Computed values

amorphous InGaZnO4 of low density (5.53 g/cm³), In atom (with a share of the trapped electrons; neighbours O at 2.08, 2.09 and 2.13 Å; nearest metal In at 2.81 Å; 4.34 Å from the defect) at interstitial H (charge -1; as a hydroxyl; nearest metals Zn at 2.3 Å, In at 2.5 Å, In at 2.6 Å, In at 3.0 Å and Ga at 3.5 Å)
functional: HSE06 ΔSCF on r2SCAN geometries
remark: not checked against measurements; a learned potential made the glass; metals trap two of the electrons, and in HSE06 such forms are almost never as stable as charge +1; includes a lasting rearrangement of the glass; without the cell's charged background, about 0.2 eV higher per unit of positive charge
In 3d core-level shift (CLS) from the mean In binding energy in the pristine film: -0.68 eV